At the DFT-PBE level, raspite (PbWO4) (space group P21/c) (remark: doubtful) shows an effective mass of electrons of 1.59 m_0.
At the WC level, Lu2O2Se (space group P-3m1) shows a V/N of 16.0 Å³/atom.
At the DFT-PBEsol level, Cr1 Hg1 S4 Sr2 (space group P4/mmm, #123) (remark: doubtful) shows an effective mass of electrons of 0.52 m_0.
According to DFT-PBEsol, Co1 Ru1 (space group P2/m, #10) has a near-Fermi-level density of states (DOS, window half-width ≈ 0.2 eV) of 1.406 states/eV per atom, a spin polarisation of the electronic states near the Fermi level of 2.52 % and a maximum site-projected spin moment of 0.756 Bohr magnetons.
According to DFT-r2SCAN, ordered Sr0.5Ca0.5TiO3 (space group I-42m, #121) (-2.4% (001) biaxial strain) has a unit-cell parameter a of 5.301 angstrom, a unit cell dimension c of 7.967 angstrom, a theoretical density of 4.737 g/cm3, an average nearest-neighbor distance ⟨d_NN⟩ of 2.045 angstrom, a shortest O nearest-neighbour distance of 1.918 angstrom and a longest O–neighbour distance in the first coordination sphere of 1.992 angstrom.
According to PET-OMAD-S+D3(BJ) (machine-learned potential), ordered InP0.6As0.4 (space group I-4m2, #119) has a C44 of 38.76 GPa, a Poisson's ratio (Voigt–Reuss–Hill average) of 0.310, a Vickers hardness (empirical model) of 4.266 GPa, an isotropic aggregate V_P of 4.414 km/s, an isotropic aggregate V_S of 2.315 km/s and a Debye temperature Θ_D from the average sound velocity of 261.1 K.
According to SevenNet-l3i5 (machine-learned potential), Co3Pt2Pd (space group P4/mmm) has a K_0 of 178 GPa.
At the DFT-r2SCAN level, As2 Cl2 Sb1 Ta1 (space group P3m1, #156) (under 8 GPa pressure) shows a near-Fermi-level density of states (DOS, window half-width ≈ 0.2 eV) of 0.468 states/eV per atom.
In experiments on NbC (Fm-3m), the formation enthalpy is -140.6 kJ/mol, or -0.7286 eV/atom (face-centred cubic). According to DFT-PBE, rock salt NbC has a ΔE_f of -0.62 eV atom⁻¹.
At the DFT (LDA) level, In2Ga3AlP6 (space group Cm) (at 6 GPa) (remark: doubtful: the average over energy may be far from the value at the Fermi level itself, and can even change the other way) shows a near-Fermi-level density of states (DOS, window half-width ≈ 0.4 eV) of 0.283 states/eV per atom.
According to PET-OMat-S+D3(BJ) (machine-learned potential), Ga4Se3S (space group R3m) has a K_0 of 32 GPa.
According to DFT (LDA), CdIn2Se2Te2 (space group C2) (+1.5% uniaxial strain along [100]) has a computed bandgap of 0.64 eV.
At the DFT-PBEsol level, C1 Ca1 N2 (space group R-3m, #166) (-0.5% (0001) biaxial strain) shows an effective mass of electrons of 0.60 m_0.
At the DFT-PBE level, WO3 (space group Cmcm) (+2.4% uniaxial strain along [001]) (remark: doubtful) shows a directionally averaged hole effective mass (harmonic mean) of 1.718 m_0.
At the DFT-PBEsol level, O6 Ru1 Sn1 Sr2 (space group I4/m, #87) (under uniaxial strain of -1.6% in the [001] direction) shows an average transverse strain of 0.517 %.
According to PBE+U, Au1 F4 Ni1 (space group Cmmm, #65) has a V/N of 13.8 Å³/atom.